Simulation summary

Within rev-vdW-DF2, the band of the Si-O stretch of OH bonded to Si (the lower in wavenumber of 2 such; 3 modes per cell) at the reacting site after the step O-H* + Hf(NMe2)4 → O-Hf(NMe2)3* + HNMe2 on 4H-SiC(0001) slab with one OH adsorbed on every first-layer Si atom (simulation cell of 1.0 nm²) (remark: an idealized termination; the product may have lower forms) is found to have an intensity-weighted harmonic frequency ΣI_iω_i/ΣI_i of 834 cm-1.

The reaction O-H* + WF6 → O-WF5* + HF (first ligand exchange) on hydroxylated hexagonal La2O3(0001), with 10.0 OH per nm² (1.20 nm² cell) was studied in transition-state theory on RPBE//r2SCAN+rVV10 (remark: r2SCAN+rVV10 missed its lab check on barriers; a higher saddle may lie on the way; a more strongly bound state lies off this path; other bonds change too), where its log10 k_ads→TS (k in s⁻¹) at 100 °C equals -4.2, its log10 k_ads→TS (k in s⁻¹) at 200 °C equals -1.0, its log10 k_ads→TS (k in s⁻¹) at 300 °C equals 1.1 and its log10 k_ads→TS (k in s⁻¹) at 400 °C equals 2.5.

An In atom (bonded to 5 O at 2.11 to 2.22 Å) in amorphous indium-gallium oxide (3:1 In:Ga) (pristine structure from quench run 6) was studied in DFT (r2SCAN) (remark: such values missed their lab check, which had only other elements; a learned potential made the glass), where its ¹¹⁵In nuclear quadrupole coupling constant (C_Q) equals 203 MHz and its EFG tensor asymmetry equals 0.70.

an SnS-type monolayer of SnSiTe2 (Si and Te above, Sn and Te below) (in a form with the polar displacement along the diagonal, on its own relaxed lattice) was studied in DFT (r2SCAN) (remark: not checked against measurements; the gap closes away from the polar form, so it's sensitive to the k-mesh), where its total energy minus that of the polar form equals 53.73 meV per 4-atom cell.

Within r2SCAN on HSE06 geometries, Al on Ti's site next to interstitial H in anatase TiO2 (I41/amd) (charge +1, spin 1/2, about Cs symmetry, nucleus: O with 3 Ti at 1.92 to 1.99 Å, 2.73 Å from the atom with the most spin, mean of 2 alike) (remark: a lower, rearranged state exists; in a test radical the isotropic part was over 25% off the all-electron value) is found to have an isotropic ¹⁷O hyperfine constant A_iso of -10.2 MHz and an anisotropic ¹⁷O hyperfine coupling constant b (A∥ = a + 2b) of -7.53 MHz.

Within transition-state theory on r2SCAN+rVV10 with PBEsol's prefactor, an isolated Al adatom on Al(111) with 0.25 ML of Mn substituted into the surface layer (remark: not checked against measurements; the adatom is metastable, as it's lower once it enters or rearranges the surface; the adatom is partly embedded, or the surface buckles under it; the added element's arrangement is assumed; only a scale, as the barrier is under 3 kT) is found to have a single-path hopping rate in the most favourable direction at 100 °C of 6.4e+11 s⁻¹, a single-path hopping rate in the most favourable direction at 250 °C of 1.4e+12 s⁻¹ and a single-path hopping rate in the most favourable direction at 400 °C of 2.3e+12 s⁻¹.

Within r2SCAN+rVV10, the band of the symmetric C-H stretch of CH2 bonded to C and N (2 modes per cell) at the reacting site before the step O-H* + O-SiH2(NEt2)* → (O)2SiH2* + HNEt2 (earlier: SiH2(NEt2)2 binds at O-H and loses NEt2 as HNEt2) on amorphous InGaZnO4 with 6.9 OH per nm² (1.2 nm² cell) (remark: such values missed their lab check in r2SCAN+rVV10; one small patch, and a learned potential made the glass) is found to have a lowest harmonic frequency in the band of 2984 cm-1, a highest harmonic normal-mode frequency within the band of 3004 cm-1, an ω_harm for an E-field along the surface normal of 2984 cm-1 and a harmonic IR band position for light polarized parallel to the surface of 2993 cm-1.

the decomposition of SiH3N(CH3)2* to N(CH3)2* + SiH3* on acac-covered Ni/Si-terminated NiSi(111) at 1.9 acac/nm² (1.54 nm² cell, acac: acetylacetonate) was studied in harmonic transition-state theory on optB88-vdW//rev-vdW-DF2 (remark: the same calculation in rev-vdW-DF2 missed its lab check on clean surfaces' barriers; no saddle, and the path may rise further; may be too fast, as any rise to the separated fragments isn't counted), where its log10 of the reactive sticking probability at 300 °C, assuming no blocking by the layer equals -4.9.

Within hybrid DFT (HSE06), O on N's site next to O on N's site in h-BN (P63/mmc) (at the measured lattice, charge 0, C1 symmetry, atom: the defect's O with the longer distance to its nearest B, with 2 B as neighbours) is found to have an Einstein wavenumber ν̃_E in the stiffest direction with the remaining atoms held fixed of 967 cm-1.

Within HSE06-D3(BJ)//r2SCAN+rVV10 with a ωB97M-V cluster correction, the etch step (*Si)(*SiH)2SiH + H2O(g) + NH3(g) → (*Si)(*SiH)2Si(OH) + H2(g) + NH3(g) (H2O replacing H, with NH3 as the proton's relay) on Si(110) with a single hydrogen atom chemisorbed on each first-layer silicon atom (in-plane cell area of 1.25 nm²) (remark: r2SCAN+rVV10 missed its lab check on barriers) is found to have an E(TS) − E(adsorbed reactants) of 1.19 eV, a transition-state energy relative to the separated reactants of 0.63 eV and a reverse activation energy from an intermediate of 1.45 eV.

An O atom (bonded to 3 In and 1 Zn; to 2 In and 1 Zn without the defect; 1.91 Å from the defect) at an O vacancy with one H 3.6 Å away (charge -1; as H on metal; the missing O was bonded to 2 In and 1 Zn; the metals nearest to the vacant site are In at 1.6 Å, In at 2.1 Å, In at 2.2 Å, Zn at 2.6 Å and Zn at 3.1 Å) in amorphous In-Ga-Zn-O (In:Ga:Zn = 3:1:1) was studied in LAK on r2SCAN geometries (remark: such values missed their lab check; a learned potential made the glass; it may ionize in a larger cell; metals trap two of the electrons, and in HSE06 such forms are almost never as stable as charge +1), where its ¹⁷O quadrupolar coupling constant C_Q equals 3.50 MHz.

Within rev-vdW-DF2, the reaction Ir(hfac)(CO)2* → Ir(CF3C(O)CC(CF3)O)(CO)2* + H* on Ir(211) precovered with 2.2 B per nm² (1.82 nm² cell, hfac: hexafluoroacetylacetonate) (remark: this method missed its lab check on clean surfaces' barriers) is found to have an Ea from the adsorbed reactant of 1.13 eV and a transition-state energy relative to the gas-phase reactant of -2.21 eV.